{"compound": "Zr2OsAl3", "space_group": "P63/mmc", "method": "DFT-r2SCAN", "volume per atom [Å3/atom]": 17}